Simulation summary

* Tl2Pb2Se3 [C2/m], (110) slab, 4.1 Å film: GGA-PBEsol conduction band minimum below the vacuum level 3.72 eV
* AgSn2Bi [P21/m]: PET-OMAD-S (machine-learned potential) bulk modulus B 60 GPa
* BaIrNiZn [R3m], (11-20) slab, 8.5 Å film: r²SCAN average nearest-neighbor distance 2.557 angstrom, film thickness measured between the outermost atomic centers 7.186 angstrom, shortest interatomic distance d_min 2.344 angstrom
* HfPdAu2 [Pmmn], (001) surface, 15.0 Å film: MS0 DOS within ~0.2 eV of EF 0.511 states/eV per atom
* Hf3Zn2In [P4/mmm]: HSE12s DOS within ~0.4 eV of EF 0.676 states/eV per atom
* HfTaSi [P4/nmm], (100) surface, 7.6 Å film: r²SCAN work function φ 4.19 eV
* Li2PbF6 [R3], neutral Li self-interstitial, 36-atom cell: HSE06 calculated width of the largest electronic gap close to EF 3.773 eV, calculated energy gap between occupied and unoccupied states 1.478 eV, total magnetization of the cell 1 Bohr magnetons, maximum atom-resolved spin moment 0.237 Bohr magnetons
* TiPt6Ga [P4/mmm]: MS-B86bl DOS within ~0.4 eV of EF 0.468 states/eV per atom
* MgCo3O6 [C2/m], Ni-for-Co substitution (site 1 of 2), 1 in 9: BEEF-vdW (remark: doubtful: it includes the strain energy of another functional's geometry) substitutional energy 0.61 eV
* ordered CaCuAs0.5Sb0.5 [P-6m2], (11-20) slab, 8.6 Å film: HSEsol calculated direct gap Eg,dir 1.228 eV
* Hf2Ti2C3N [R-3m]: r²SCAN E_form -1.28 eV atom⁻¹
* KNa2VO4 [I-42m], (100) slab, 8.6 Å film: HSE06 conduction band minimum below the vacuum level 2.26 eV
* Mg2Pt5Sb [Pbam], As-for-Sb substitution, 1 in 4: HSE06 DOS within ~0.4 eV of EF 0.281 states/eV per atom
* Sc4GeO8 [C2/m], (100) slab, 15.1 Å film: r²SCAN conduction band minimum below the vacuum level 4.76 eV
* Fe7InCN [F-43m]: LAK DOS within ~0.4 eV of EF 0.591 states/eV per atom, spin polarisation near the Fermi level -67.61 %, maximum atom-resolved spin moment 3.193 Bohr magnetons, E_mix (ref. Fe7InN2 and Fe7InC2, both Fm-3m) -15.94 meV atom⁻¹
* PtPd3Al3Ge [R3], Li-for-Pd substitution, 1 in 12: GGA-PBEsol substitutional energy 1.18 eV